Computed values

polar o-Hf0.5Zr0.5O2 co-doped on the cation sublattice with Ge (3.12%) and Ce (3.12%), stress-free, one Hf15Zr15GeCeO64 SQS, monodomain, 1 = long axis, 3 = polarization direction with fluorite as the nonpolar reference
functional: r2SCAN+rVV10
remark: not checked against measurements
piezoelectric constant d33: -2.5 pm/V
piezoelectric constant d31: -3.3 pm/V
piezoelectric constant d32: -2.3 pm/V
piezoelectric constant d15: -3.1 pm/V
piezoelectric constant d24: 8.3 pm/V
piezoelectric constant d33,f of a clamped film (along c): -4.22 pm/V

the reaction SiH3CH3* → CH3* + SiH3* on Co/Si-terminated CoSi(100) precovered with 3.4 CO per nm², 1.17 nm² cell
functional: harmonic transition-state theory on rev-vdW-DF2
remark: this method missed its lab check on clean surfaces' barriers
log10 of the forward rate constant in s⁻¹ (200 °C): 1.8
log10 of the forward rate constant in s⁻¹ (300 °C): 3.7
log10 of the forward rate constant in s⁻¹ (400 °C): 5.1
log10 of the backward rate constant in s⁻¹ (300 °C, per site at unit coverages): 2.5
log10 of the reaction probability per collision from the gas (300 °C, if the layer doesn't block it): -1.0

bulk MnCl2 crystal (R-3m), etch reaction MnCl2(s) + NH3(g) → MnCl(NH2)(g) + HCl(g)
functional: RPBE//r2SCAN+rVV10
remark: only r2SCAN+rVV10 has a lab check's verdict
overall reaction energy per atom removed: 2.12 eV

trinickel aluminide (#221), disorder due to antisite defects, S = 0.49, where S = 1 is full order and S = 0 a random alloy, magnetic moments started ferromagnetic
functional: GGA-PBEsol
typical distance from Al to the nearest Al: 2.64 Å
typical distance from Al to the nearest Ni: 2.41 Å
typical distance from Ni to the nearest Ni: 2.44 Å

bare, unpassivated (110) GaAs, N atom (bonded to 2 C and Zr, and to Ga of the surface; one of 2 alike) of intact adsorbed Zr(NMe2)4, adsorbed at an areal density of 0.74/nm²
functional: r2SCAN+rVV10
bond length N-C: 1.47 Å
bond length N-Zr: 2.26 Å
bond length N-Ga (to the surface): 2.08 Å
height above the adsorbate-free surface's top heavy atom: 1.7 Å

free-standing Hf0.5Zr0.5O2 slab (parent phase: monoclinic P21/c, orientation: (-111), cation layers: 6), Hf and Zr in alternate planes, with 2 H2O taken up on each face, doped with 2 N for O and 1 O vacancy per 44 Å² cell, dopants in the outermost cation layer at the face with the higher vacuum level before doping
functional: PBEsol on r2SCAN+rVV10 geometries
remark: not checked against measurements
solution energy (taking up NH3 and giving off H2O): 1.117 eV per N

HF-modified (0.7 nm⁻²) reconstructed a-SiO2 surface with OH, recoil ejection of Si(OH)2 from the surface, single trajectory, recoil energy 16.64 eV, whole Si(OH)2 group kicked along the outward surface normal, 2 Si–O bonds to the surface, group's Si atom 2.52 Å below the topmost atom, 1.45 nm² cell, 0 K
functional: r2SCAN molecular dynamics
remark: a learned potential made the glass
gain in potential energy (at 7.54 fs): 2.07 eV
gain in potential energy (at 15.09 fs): 4.44 eV
gain in potential energy (at 24.29 fs): 6.49 eV
gain in potential energy (at 36.28 fs): 8.31 eV
gain in potential energy (at 48.28 fs): 9.24 eV
gain in potential energy (at 63.28 fs): 10.02 eV

gas-phase reaction Mo(MeCp)(CO)(NO) + C6H5OH → MoH(OC6H5)(MeCp)(CO)(NO), second reactant: a molecular model of a phenolic hydroxyl; surface modeled: an oxidised carbon mask, or a resist
functional: r2SCAN-D4//ωB97X-D3(BJ)
remark: not checked against measurements; the path may end in a higher isomer of the product
reaction enthalpy at 298 K: -123.5 kJ/mol

reaction NiCl2* + Si* → NiCl* + SiCl* on Ni/Si-terminated NiSi(010) (axes b < a < c)
functional: rev-vdW-DF2
remark: this method puts whole depositions too far uphill
reaction energy (each species adsorbed separately): -0.54 eV

oxidation of the Ge–Si bond in Ge(SiH3)(OH)2-SiH3 (a cluster model of SiGe) by aqueous H2O2 in the presence of NH3, 3 additional explicit water molecules, 1 M preassociated etchant, stepwise oxidation
functional: ωB97M-V/SMD//B3LYP-D4
remark: this method missed its lab check; ωB97M-V's barriers for Ge and SiGe are far above those from measured etch rates
gas-phase electronic part of the Gibbs energy barrier at 25 °C: -21.3 kJ/mol
continuum solvation part of the Gibbs energy barrier at 25 °C: -2.6 kJ/mol
zero-point part of the Gibbs energy barrier at 25 °C: 12.0 kJ/mol
thermal enthalpy part of the Gibbs energy barrier at 25 °C: -2.9 kJ/mol

bare β-Ga2O3 (010) surface, surface Ga atom (bonded to 3 O, and to O of the adsorbate; 0.2 Å below the adsorbate-free surface's top heavy atom) beside reacted MoO2Cl2 (split into ClMoO2 (on Ga and O) and Cl (on Ga)), adsorbed at an areal density of 0.73/nm²
functional: r2SCAN ΔSCF on r2SCAN+rVV10 geometries
remark: its lab check passed, but had no case like this; the surface is metastable, as it has a lower form; other products may be lower
core-level Ga 2p3/2 binding-energy shift (relative to the substrate's own line): -0.14 eV
initial-state part of the Ga 2p3/2 shift (relative to the substrate's own line): -0.07 eV
final-state (screening) part of the Ga 2p3/2 shift (relative to the substrate's own line): -0.07 eV

dissociation of adsorbed Co(CO)4 into adsorbed Co(CO)3 and CO on mixed Al/Co-terminated CoAl(110) precovered with 14.3 aluminum atoms per nm², 0.91 nm² surface supercell
functional: harmonic transition-state theory on r2SCAN+rVV10//rev-vdW-DF2
remark: the same calculation in rev-vdW-DF2 missed its lab check on clean surfaces' barriers; the surface itself rearranges; no saddle was found on the path; the slab's lower magnetic state isn't used; may be too fast, as any rise to the separated fragments isn't counted
log10 of the forward rate constant in s⁻¹ (200 °C): 6.6
log10 of the forward rate constant in s⁻¹ (300 °C): 7.5
log10 of the forward rate constant in s⁻¹ (400 °C): 8.1
log10 of the reaction probability per collision from the gas (300 °C): 0.0

amorphous indium-gallium oxide (1:2 In:Ga), O atom (bonded to 1 In and 3 Ga; 2.42 Å from the defect) at an O vacancy (charge +2; the missing O was bonded to 3 In and 1 Ga; nearest metals In at 2.3 Å, In at 2.3 Å, Ga at 2.5 Å, In at 2.9 Å and Ga at 3.6 Å)
functional: r²SCAN
remark: not checked against measurements; a learned potential made the glass; includes a lasting rearrangement of the glass; without the cell's charged background, about 0.2 eV higher per unit of positive charge; with the core hole its sign may differ
initial-state O 1s binding-energy shift (relative to its element's mean in the defect-free film): 0.33 eV
initial-state O 1s binding-energy shift (relative to the same atom without the defect): 0.21 eV

polar orthorhombic Hf0.5Zr0.5O2 (space group 29) with cation-site Er at 6.25% and compensating O vacancies on 1.56% of the O sublattice, -2% biaxially strained (001) film, disorder represented by a single Hf15Zr15Er2O63 SQS, concerted polarization flip along the tetragonal pathway
functional: r2SCAN+rVV10
remark: not checked against measurements
switching barrier: 44.7 meV per formula unit
energy of the reversed state relative to the start, with the dopants left in place: 16.4 meV per formula unit
spontaneous polarization (half the charge switched along c): 54.4 μC/cm²

CH2OH(ads) → CHOH(ads) + H(ads) on Al/Cu-terminated η2-CuAl(001) in the b < c < a axis setting
functional: harmonic transition-state theory on optB88-vdW//rev-vdW-DF2
remark: the same calculation in rev-vdW-DF2 missed its lab check on barriers
log10 of the forward rate constant in s⁻¹ (200 °C): -3.0
log10 of the forward rate constant in s⁻¹ (300 °C): 0.0
log10 of the forward rate constant in s⁻¹ (400 °C): 2.1
log10 of the backward rate constant in s⁻¹ (300 °C, per site at unit coverages): 5.2

a bilayer of SnSSe (S-Sn-Se from the bottom) on SnS2 with its upper layer shifted 7/12 of the cell's long diagonal from AbC CaB stacking, sites lettered from the bottom, anions in capitals, strained to a common lattice, AbC AbC is at 1/3
functional: r2SCAN+rVV10
remark: not checked against measurements
energy relative to AbC AbC stacking: 17.52 meV per unit cell
interlayer spacing between the facing atomic planes: 3.168 Å
electrostatic potential step (vacuum above minus below): 302.6 mV

amorphous In-Ga-Zn oxide (In:Ga:Zn = 1:2:1), 36 Ga atoms, defect-free, quenched sample 5
functional: r2SCAN with semicore states
remark: such values missed their lab check; a learned potential made the glass
mean size of the quadrupole coupling C_Q of ⁷¹Ga (over all): 18.7 MHz
mean size of the quadrupole coupling C_Q of ⁷¹Ga (over the 27 bonded to 4 O): 19.4 MHz
mean size of the quadrupole coupling C_Q of ⁷¹Ga (over the 9 bonded to 5 O): 16.5 MHz

bare GaN(10-10), ordered monolayer of the thiol C6H5F9S (R-SH → RS* + H*, R = 1H,1H,2H,2H-perfluorohexyl, H* on a surface anion), 2.03 molecules per nm², 1 per cell
functional: optB88-vdW on rev-vdW-DF2 geometries
remark: this kind of calculation missed its lab check; such changes were mostly too negative
change in work function on coating (the step in the vacuum level, with no band bending): 0.63 eV

amorphous CaMgSi2O6, reaction Ca-O + H2 → Ca-H + H-O of one molecule with one Ca-O bond, at one 2.31 Å bond picked for a low transition state, with the attacked Ca bonded to 6 O, and the leaving O to 1 Si and 2 Ca at angles of 108° and 132° to the bond
functional: transition-state theory on r2SCAN+rVV10
remark: not checked against measurements; a learned potential made the glass; other bonds change too; the search is unsure in glasses with a metal; the attacked bond doesn't fully break; no tunnelling or back reaction
log10 of the rate constant in s⁻¹ (once the molecule is beside the bond, 400 °C): 5.2
log10 of the rate per bond in s⁻¹ (in equilibrium with the gas at 1 bar, 400 °C): -1.1
log10 of the rate constant in s⁻¹ (once the molecule is beside the bond, 900 °C): 8.1
log10 of the rate per bond in s⁻¹ (in equilibrium with the gas at 1 bar, 900 °C): 2.1

SiH2Br2(a) → SiHBr2(a) + H(a) step on the C49-TiSi2(021) slab terminated by Si (bulk cell with a < c < b)
functional: harmonic transition-state theory on RPBE//rev-vdW-DF2
remark: the path may rise further; only an estimate, as no saddle converged
log10 of the backward rate constant in s⁻¹ (300 °C, per site at unit coverages): 0.9
log10 of the reaction probability per collision from the gas (300 °C): -12.1

CH3CH2I(ads) → C2H5(ads) + I(ads) on Ru(0001) at a CH2CHCH2 precoverage of 2.9 nm⁻², 1.02 nm² surface supercell
functional: harmonic transition-state theory on RPBE//rev-vdW-DF2
remark: the program warned about an electronic state
log10 of the backward rate constant in s⁻¹ (300 °C, per site at unit coverages): 1.4

BiSbTe3 (#10), gallium replacing bismuth (Ga_Bi), ordered alloy
functional: G0W0@r2SCAN + r2SCAN+rVV10 relaxation energies
remark: an unsure finite-size correction; spin-orbit coupling matters here, and is left out; a lower state may be missing; a charge may not be stable; not converged with the cell's size; not checked against measurements
transition level above valence band (0/-1): 0.39 eV

N vacancy with added H near the Al2SiO5/GaN(0001) interface, interface 1 (Al2SiO5 on Ga-polar GaN(0001)), 1.5 Å into the GaN
functional: HSE06
remark: one site in one model; one charge is only metastable; includes a wider rearrangement of the stack; its depth differs with its charge; this method missed its lab check
transition level above valence band of GaN (-1/-2): 3.85 eV

iridium adatom on silver (110)
functional: GGA-PBEsol
remark: the same calculation in r2SCAN+rVV10 missed its lab check on barriers; the adatom is metastable, as it's lower once it enters or rearranges the surface; functionals disagree on its spin
hopping diffusion barrier in the second easiest direction: 2.345 eV
barrier for exchange with a surface atom: 0.258 eV

amorphous gallium-zinc oxide (1:2 Ga:Zn), O atom (bonded to 1 Ga and 3 Zn; 3.74 Å from the defect) at interstitial H (charge -1; as a hydroxyl; nearest metals Zn at 2.4 Å, Ga at 2.6 Å, Zn at 2.6 Å, Ga at 2.6 Å and Zn at 3.0 Å)
functional: LAK on r2SCAN geometries
remark: such values missed their lab check; a learned potential made the glass; metals trap two of the electrons, and in HSE06 such forms are almost never as stable as charge +1
quadrupole coupling C_Q of ¹⁷O: 2.09 MHz

bare amorphous Al2O3 surface, reaction AlCl3(PMe3)* + PMe3(g) → AlCl3(PMe3)2* at a top Al atom (originally bonded to 3 O), surface unit cell of 1.11 nm²
functional: r2SCAN+rVV10
remark: not checked against measurements; a state may be metastable; crowded by its periodic images; one patch of a glass that a learned potential made
reaction energy of the ligand's uptake: -0.27 eV

the reaction Al(CH3)2ClF* → Al(CH3)ClF* + CH3* on Al/Ru-terminated RuAl(110)
functional: harmonic transition-state theory on rev-vdW-DF2
remark: this method missed its lab check on barriers; the barrier may be too low, as DFT didn't follow the whole path
log10 of the backward rate constant in s⁻¹ (300 °C, per site at unit coverages): 5.5

HI on the Ni-terminated (100) surface of δ-Ni2Si (axes b < a < c) bearing 6.7 I atoms per nm², 1.05 nm² surface supercell
functional: rev-vdW-DF2
remark: this method missed its lab check on clean surfaces
adsorption energy (negative if bound): -0.58 eV
change in adsorption energy from the clean surface (positive if weaker): 0.18 eV

gas-phase dissociation YPhCl2 → YCl2 + Ph
functional: B2GP-PLYP-D3(BJ)//ωB97X-D3(BJ)
remark: not checked against measurements
bond dissociation energy at 0 K: 3.46 eV

gas-phase reaction Os(PF3)5 → Os(PF3)4 + PF3
functional: a collision-limit estimate on PBE0-D3(BJ)
remark: not checked against measurements
log10 of an upper bound on the high-pressure rate constant in s⁻¹ (200 °C): -4.6
log10 of an upper bound on the high-pressure rate constant in s⁻¹ (300 °C): -0.4
log10 of an upper bound on the high-pressure rate constant in s⁻¹ (400 °C): 2.6

reaction ZrF4* + AlH3* → AlH3F* + ZrF3* on D0₂₃-structured ZrAl3(110) with Al termination
functional: rev-vdW-DF2
remark: this method missed its lab check
activation barrier from the separately adsorbed reactants: 1.28 eV

Mo diffusion along the Σ11 (113)[1-10] symmetric tilt grain boundary in fcc Ir
functional: RPBE
remark: the same calculation in r2SCAN missed its lab check
energy of the substitutional Mo above the most stable state of Mo there: 0.00 eV
energy of the pair of substitutional Mo and a vacancy on Ir sites above the most stable state of Mo there: 1.36 eV